hybrid DFT (HSE06) gives GeTaY [P4/nmm] a theoretical Eg of 0.0 eV.

hybrid DFT (HSE06) gives a (1 0 0)-oriented surface of La2PdZn [P21/m] (11.1 Å thick layer) a theoretical Eg of 0.0 eV.

HSE12s predicts that Ge4Ti6Zr [R-3m] has a theoretical Eg of 0.0 eV.

hybrid DFT (HSE06) gives a (1 0 0)-oriented surface of Ga3NbTi4 [I4/mmm] (8.7 Å thick layer) a theoretical Eg of 0.0 eV.

DFT (r2SCAN) gives a (1 1 0)-oriented surface of AgAlHfPd [F-43m] (6.8 Å thick layer) a theoretical Eg of 0.0 eV.

DFT (r2SCAN) predicts that a (1 0 0)-oriented surface of Au3Ca2Pd2 [C2/m] (13.4 Å thick layer) has a theoretical Eg of 0.0 eV.

DFT (LDA) predicts that the (10-10) surface of MgZrAl [P-62m] (20.4 Å film) has a theoretical Eg of 0.0 eV.

DFT (r2SCAN) predicts that a (11-20) film of Sc4PdZnGa2 (about 9 Å thick ({110} on the underlying cubic axes), with Al for the outermost Ga) has a theoretical Eg of 0.0 eV.